Computed values

When HfCl4 adsorbed on Cl-terminated Si(100)-(2×1), one Cl per surface dimer atom (1.18 nm² slab cell, gas phase at 10 Pa) is calculated with transition-state theory on HSE06-D3(BJ)//r2SCAN+rVV10 (remark: not checked against measurements), the log10 of the fractional coverage of physisorbed or chemisorbed intact molecules in equilibrium with the gas at 250 °C, not counting reactions is -8.8.
We ran ωB97X-D3(BJ) on gaseous SbMe3 (name: trimethylantimony) and found that its Sb Hirshfeld charge is 0.27 e and its stockholder (Hirshfeld) charge on each methyl ligand is -0.09 e.
When C5H5 adsorbed on the Hf/N-terminated HfN(100) surface (surface cell area 1.54 nm²) is calculated with rev-vdW-DF2 (remark: not checked against measurements; the program warned about an electronic state), the mean energy of formation per adsorbate from CH4(g) and H2(g) at 3.2 per nm² is 4.30 eV, the mean energy of formation per adsorbate from CH4(g) and H2(g) at 3.9 per nm² is 4.60 eV and the mean energy of formation per adsorbate from CH4(g) and H2(g) at 4.5 per nm² is 4.79 eV.
When the gas-phase reaction Te(NMe2)2 → TeH(NMe2) + MeN=CH2 is calculated with ωB97M(2)//PBE0-D3(BJ) (remark: not checked against measurements), the ΔH‡_298K for a single step is 200.4 kJ mol⁻¹.
We ran ωB97M-V//ωB97X-D3(BJ) on the gas-phase reaction MoO2Cl2 + C6H5OH → MoO2(OC6H5)Cl + HCl (second reactant: a molecular model of a phenolic hydroxyl; surface modeled: an oxidised carbon mask, or a resist) and found that its κ_Eck at 100 °C for the highest-lying TS is 1.4, its κ_Eck at 200 °C for the highest-lying TS is 1.3, its κ_Eck at 300 °C for the highest-lying TS is 1.2 and its κ_Eck at 400 °C for the highest-lying TS is 1.1.
When electron attachment to an isolated Sn(OH)4 molecule with dissociation into neutral Sn(OH)3 and the OH⁻ anion is calculated with CCSD(T)//ωB97X-D3(BJ) (remark: not checked against measurements), the minimum energy thermochemically required for the reaction at 0 K is 2.11 eV.
We ran r2SCAN ΔSCF on r2SCAN+rVV10 geometries on an F atom (bonded to Mo, and to Zn of the surface) of intact adsorbed MoF6 on bare non-crystalline InGaZnO4 (surface coverage 0.86 nm⁻²) (remark: its lab check passed, but had no case like this; one small patch, and a learned potential made the glass; partly dissociated, with a bond stretched by over 18%; a bond of the surface opens) and found that its F 1s core ionization energy (relative to the vacuum level of the surface with no adsorbate, calibrated using one experimental peak) is 690.89 eV.
When atomic H adsorbed on Ru(0001), with a full layer of H in fcc hollows (coverage of 0.99 nm⁻²) is calculated with RPA@PBEsol//r2SCAN+rVV10 (remark: not checked against measurements), the adsorption energy (negative if bound) is -1.98 eV.
We ran one-shot HSE06 on r2SCAN+rVV10 orbitals and geometries on an unsupported (210) nanosheet comprising 5 cationic layers of antipolar Pbca-Hf0.5Zr0.5O2 (pristine surface, alternating planes of hafnium and zirconium, indexed using lattice parameters 10.0, 5.2 and 5.1 Å) (remark: not checked against measurements; the k-mesh can miss a band edge) and found that its ionisation energy on the higher-vacuum-level side is 6.34 eV, its ionisation potential referenced to the lower of the two faces' vacuum levels is 6.14 eV, its electron affinity (EA) at the higher-vacuum-level face is 1.51 eV, its electron affinity of the surface with the lower vacuum level is 1.31 eV and its calculated electronic band gap (counting any surface states) is 4.83 eV.
When an O atom (bonded to 2 In and 1 Ga; to 3 In and 1 Ga without the defect; 2.78 Å from the defect) at an O vacancy holding one H (charge -1; as H on metal; the missing O was bonded to 3 In and 1 Ga; nearest metals In at 1.7 Å, Ga at 2.2 Å, In at 2.2 Å, Ga at 2.5 Å and Ga at 3.5 Å) in amorphous In-Ga-O with In:Ga = 2:1 is calculated with LAK on r2SCAN geometries (remark: such values missed their lab check; a learned potential made the glass; metals trap two of the electrons, and in HSE06 such forms are almost never as stable as charge +1), the ¹⁷O C_Q is 4.12 MHz.
When the reaction O-H* + O-Hf(NMe2)3* → (O)2Hf(NMe2)2* + HNMe2 (later ligand exchange; following O-H* + Hf(NMe2)4 → O-Hf(NMe2)3* + HNMe2; the grafted Hf is bonded to one O and two OH of the surface) on hydroxylated hexagonal La2O3(0001) surface with 10.0 OH/nm² (1.20 nm² surface cell) is calculated with transition-state theory on ωB97M-V//r2SCAN+rVV10 (remark: r2SCAN+rVV10 missed its lab check on barriers), the log10 of the rate constant in s⁻¹ at 100 °C is 8.9, the log10 of the rate constant in s⁻¹ at 200 °C is 9.7, the log10 of the rate constant in s⁻¹ at 300 °C is 10.3 and the log10 of the rate constant in s⁻¹ at 400 °C is 10.6.
When the reaction Al(Me-amd)I2* → AlI2* + Me-amd* on Al-terminated θ-CuAl2(001) (Me-amd: N,N'-dimethylacetamidinate) is calculated with harmonic transition-state theory on optB88-vdW//rev-vdW-DF2 (remark: the same calculation in rev-vdW-DF2 missed its lab check on barriers; only an estimate, as no saddle converged), the log₁₀ of the forward rate constant k_f (s⁻¹) at 200 °C is 10.4, the log₁₀ of the forward rate constant k_f (s⁻¹) at 300 °C is 11.1, the log₁₀ of the forward rate constant k_f (s⁻¹) at 400 °C is 11.5, the log10 of the site-normalized backward rate constant in s⁻¹ at unit coverages, 300 °C is 8.5 and the log10 of the reaction probability per incident gas molecule at 300 °C is 0.0.
When the reaction Ru(PF3)4* → Ru(PF3)3* + PF3* on Al-terminated RuAl(100) is calculated with harmonic transition-state theory on RPBE//rev-vdW-DF2 (remark: an adsorbate has partly split), the log10 of the site-normalized backward rate constant in s⁻¹ at unit coverages, 300 °C is -15.7.
We ran transition-state theory on r2SCAN+rVV10 on tricarbonyl(trimethylenemethane)ruthenium adsorbed on a full inhibitor layer of acetylacetone (enol) (bound by Hacac + OH* → C5H7O2* + H2O; 3.1 per nm²), less one molecule per cell, on amorphous Ta2O5 with 4.7 OH/nm² (1.27 nm² supercell) (remark: not checked against measurements; one patch of a glass that a learned potential made; the slab has a lower form; with estimated vibrations) and found that its Arrhenius activation energy of molecular desorption at 250 °C is 0.76 eV, its log10 of the desorption prefactor of the molecularly adsorbed species in s⁻¹ at 250 °C is 17.6, its log10 of the molecular desorption rate constant in s⁻¹ at 150 °C is 8.5, its log10 of the molecular desorption rate constant in s⁻¹ at 250 °C is 10.3 and its log10 of the molecular desorption rate constant in s⁻¹ at 350 °C is 11.4.
We ran r2SCAN+rVV10 on BF3 adsorbed on a freestanding MoS2 monolayer with one S vacancy per 16 top-layer S sites (molecularly adsorbed at 0.72 per nm²) and found that its q_ads (Bader, net) is -0.04 e and its adsorption-induced vacuum level shift is 0.04 eV.
When splitting of chemisorbed C2H5 into adsorbed C2H4 and a hydrogen adatom on Si-terminated CoSi2(111) is calculated with harmonic transition-state theory on r2SCAN+rVV10//rev-vdW-DF2 (remark: the same calculation in rev-vdW-DF2 missed its lab check on barriers; the barrier may be too low, as DFT didn't follow the whole path), the log₁₀ of the forward rate constant k_f (s⁻¹) at 200 °C is 0.6, the log₁₀ of the forward rate constant k_f (s⁻¹) at 300 °C is 2.6, the log₁₀ of the forward rate constant k_f (s⁻¹) at 400 °C is 4.0 and the log10 of the site-normalized backward rate constant in s⁻¹ at unit coverages, 300 °C is 5.1.
When gaseous RuF2Cl (name: chlorodifluororuthenium) is calculated with binary-encounter-Bethe (BEB) theory on Hartree-Fock orbitals with an ωB97M-V threshold (remark: not checked against measurements; Hartree-Fock's electronic state may differ from DFT's), the total cross section for ionization by electron impact at 12 eV is 0.0741 Å², the total cross section for ionization by electron impact at 15 eV is 0.625 Å², the total cross section for ionization by electron impact at 20 eV is 2.15 Å², the total cross section for ionization by electron impact at 30 eV is 4.95 Å², the total cross section for ionization by electron impact at 50 eV is 7.63 Å² and the total cross section for ionization by electron impact at 70 eV is 8.53 Å².
When the (130) surface of ScSi in Cmcm (outer planes as cut: Si/Si/Sc/Sc at depths of 0.0/1.3/1.7/2.1 Å, axes: 4.0 × 9.9 × 3.7 Å) is calculated with r2SCAN+rVV10//rev-vdW-DF2 (remark: not checked against measurements), the surface formation energy (at mid-range chemical potentials) is 2.70 J/m^2.
When monoclinic Nb6C5 (r2SCAN-relaxed structure, c < a < b) is calculated with r2SCAN with spin–orbit coupling, the ρλ product (constant mean free path, from the direction-averaged conductivity) is 16.5 ×10⁻¹⁶ Ω m².
When the dissociation of adsorbed C2H2 into 2 adsorbed CH on Rh(111) with 3.0 preadsorbed CHC per nm² (surface cell area 1.01 nm²) is calculated with optB88-vdW//rev-vdW-DF2 (remark: the same calculation in rev-vdW-DF2 missed its lab check on clean surfaces' barriers; the clean surface's value is doubtful), the E_TS(covered) − E_TS(clean), both relative to the gas phase is 0.37 eV.
We ran r2SCAN+rVV10 with spin–orbit coupling on an adatom of Se on the Se face on free-standing monolayer MoSSe (Janus 2H) (remark: such values missed their lab check) and found that its (0/-1) CTL above the VBM is 1.91 eV, its (0/-1) CTL below the CBM is -0.31 eV and its (0/-1) charge transition level relative to the vacuum level is -3.91 eV.
When gaseous WOBr4 (name: tetrabromooxotungsten) is calculated with binary-encounter-Bethe (BEB) theory on Hartree-Fock orbitals with an ωB97M-V threshold (remark: not checked against measurements; Hartree-Fock's electronic state may differ from DFT's), the k_ion (Maxwellian electrons, k_BT = 2 eV) is 4.2e-16 m³/s, the k_ion (Maxwellian electrons, k_BT = 3 eV) is 3.9e-15 m³/s, the k_ion (Maxwellian electrons, k_BT = 5 eV) is 2.7e-14 m³/s and the k_ion (Maxwellian electrons, k_BT = 10 eV) is 1.4e-13 m³/s.
When a random atom in amorphous In-Ga oxide (In:Ga = 3:1) (defect-free) is calculated with r2SCAN ΔSCF (remark: not checked against measurements; a learned potential made the glass), the relative O 1s binding energy (O mean in the defect-free film set to zero), mean across the 5 sites with 3 In + 1 Ga coordination is 0.33 eV, the O 1s core-level shift (CLS) averaged over the 6 sites with 4 In as bonded neighbours and referenced to the mean O binding energy in the defect-free film is 0.11 eV and the relative O 1s binding energy (O mean in the defect-free film set to zero), mean across the 6 sites with 1 In + 2 Ga coordination is 0.04 eV.
We ran PBEsol + Landauer transport on C at the Σ11 (113)[1-10] STGB in fcc Ir (interstitial, 1.17 solute atoms/nm²) (remark: the same calculation in r2SCAN missed its lab check on pure metals' clean boundaries; may not be converged) and found that its increase in resistance-area product over the clean boundary is 0.021 fΩ m², its RA product is 0.303 fΩ m², its average electron reflection coefficient is 38.3 % and its ballistic Landauer conductance per unit area is 1.266 ×10¹⁵ S/m².
We ran HSE06 on r2SCAN+rVV10 geometries on antipolar orthorhombic (Pbca) ZrO2 with Ce on 12.5% of the cation sites, with the dopants filling adjacent cation planes in turn, normal to the polar phase's a axis (σ = 0, Zr28Ce4O64 supercell) (remark: not checked against measurements) and found that its calculated electronic band gap (counting any defect levels) is 3.91 eV.
We ran ωB97M-V//ωB97X-D3(BJ) on gaseous IrH(CH3O)(acac) (acac: acetylacetonate) and found that its triplet energy relative to the singlet state is 12.4 kJ mol⁻¹.
We ran ωB97M-V/SMD//B3LYP-D4 on the first intermediate of Ta–O bond scission in TaO(OH)2-OTaO(OH)2 (Ta2O5 cluster model) by H3PO4 in water (3 further explicit waters, etchant at 1 mol/L, a path on which the metal first binds the new group; at this point: with the bond whole and a new group other than water on the metal) and found that its WBI(Ta–O_leaving) is 0.82, its charge of the central Ta in Knizia's intrinsic atomic orbital scheme is 1.91 e and its IAO partial charge of the leaving oxygen atom is -0.78 e.
When adsorbed TiNI2 on N/Ti-terminated TiN(100) is calculated with rev-vdW-DF2, the minimum bond length from adsorbed-species titanium to surface nitrogen is 2.00 angstrom, the shortest Ti-Ti bond length at the adsorbate/surface interface is 2.75 angstrom, the minimum bond length from adsorbed-species iodine to surface titanium is 3.03 angstrom, the minimum bond length from adsorbed-species nitrogen to surface titanium is 1.89 angstrom, the intramolecular Ti–I bond length of the adsorbed species is 2.71 angstrom and the intramolecular Ti–N bond length of the adsorbed species is 1.72 angstrom.
When the reaction F* + H* → HF(g) (recombinative desorption) at two neighbouring atoms of a step's edge (C-F and C-H) on otherwise hydrogen-covered (0001) face of 4H-SiC with bilayer steps (2.62 nm² surface cell) is calculated with transition-state theory on RPBE//r2SCAN+rVV10 (remark: r2SCAN+rVV10 missed its lab check on barriers; a higher saddle may lie on the way; a spin crossing wasn't calculated; other bonds change too; the surface rearranged as it relaxed), the log10 of the rate constant in s⁻¹ at 1100 °C is 4.2, the log10 of the rate constant in s⁻¹ at 1350 °C is 5.9 and the log10 of the rate constant in s⁻¹ at 1600 °C is 7.0.
When an O atom (bonded to 3 Ga at 1.84 to 1.99 Å) in amorphous 2:2:1 indium-gallium-zinc oxide (pristine, quenched model 5) is calculated with HSE06 on r2SCAN geometries (remark: such values missed their lab check; a learned potential made the glass), the ¹⁷O C_Q is 5.62 MHz.
When the reaction 4 Zn(C2H5)2(g) + MoBr4(g) → Mo(s) + 4 Zn(C2H5)Br(g) + 4 C2H4(g) + 2 H2(g) is calculated with rev-vdW-DF2 (remark: this method missed its lab check, putting depositions too far uphill), the ΔE_rxn (electronic) is -0.25 eV, the thermodynamic driving force as ΔG of reaction at 200 °C, each gas at 1 bar is -3.97 eV, the thermodynamic driving force as ΔG of reaction at 300 °C, each gas at 1 bar is -4.63 eV and the thermodynamic driving force as ΔG of reaction at 400 °C, each gas at 1 bar is -5.28 eV.
We ran ωB97M-V//r2SCAN+rVV10 on SiH3Me adsorbed on hydroxylated α-Al2O3(0001), with 15.3 bridging OH per nm² (coverage 0.73 per nm², intact) (remark: not checked against measurements) and found that its adsorption energy (negative if bound) is -0.41 eV.